crystal; symmetry; functional; result
Ra2YbTaO6; Fm-3m; r²SCAN; "electron DOS mass mde 6.4 mₑ; conduction band effective density of states Nc at 300 K 4.1e+20 per cm³; CB1–CB2 separation within the CBM spin channel 2.93 eV; energy offset to the CBM of the other spin channel 2.88 eV; effective mass of holes 2.6 mₑ; mh* (DOS) 2.8 mₑ"
C13H8Cl2N6O2; P-1; r2SCAN+rVV10; "electron DOS mass mde 7.3 mₑ; conduction band effective density of states Nc at 300 K 5e+20 per cm³; energy distance from the lowest conduction band to the next 0.03 eV; effective mass of holes 27 mₑ; mh* (DOS) 12 mₑ; NV (300 K) 1.1e+21 per cm³"
sodium aluminum bromide (NaAlBr4); Pnma; r2SCAN+rVV10; "electron DOS mass mde 0.37 mₑ; conduction band effective density of states Nc at 300 K 5.5e+18 per cm³; energy distance from the lowest conduction band to the next 0.67 eV; effective mass of holes 3.5 mₑ; mh* (DOS) 4.1 mₑ; NV (300 K) 2.1e+20 per cm³"
Li2MgI2Br2; Cmmm; r2SCAN+rVV10; "electron DOS mass mde 0.44 mₑ; conduction band effective density of states Nc at 300 K 7.4e+18 per cm³; energy distance from the lowest conduction band to the next 1.07 eV; effective mass of holes 0.91 mₑ; mh* (DOS) 5.2 mₑ; NV (300 K) 2.9e+20 per cm³"
iron(III) vanadate (FeVO4); P-1; r2SCAN+U+rVV10; "electron DOS mass mde 12 mₑ; conduction band effective density of states Nc at 300 K 1.1e+21 per cm³; CB1–CB2 separation within the CBM spin channel 0.01 eV; effective mass of holes 3.8 mₑ; mh* (DOS) 7.1 mₑ; NV (300 K) 4.8e+20 per cm³"
C20H17F5N2O2; P1; r2SCAN+rVV10; "electron DOS mass mde 1.5 mₑ; conduction band effective density of states Nc at 300 K 4.6e+19 per cm³; energy distance from the lowest conduction band to the next 0.16 eV; effective mass of holes 8.5 mₑ; mh* (DOS) 12 mₑ; NV (300 K) 1e+21 per cm³"
C28H34CoN4O12; P-1; r2SCAN+rVV10; "electron DOS mass mde 9.4 mₑ; conduction band effective density of states Nc at 300 K 7.2e+20 per cm³; CB1–CB2 separation within the CBM spin channel 0.10 eV; energy offset to the CBM of the other spin channel 0.14 eV; mh* (DOS) 13 mₑ; NV (300 K) 1.2e+21 per cm³"
C8H14O6; P21; r2SCAN+rVV10; "electron DOS mass mde 1.4 mₑ; conduction band effective density of states Nc at 300 K 4e+19 per cm³; energy distance from the lowest conduction band to the next 0.35 eV; effective mass of holes 8.5 mₑ; mh* (DOS) 9.6 mₑ; NV (300 K) 7.5e+20 per cm³"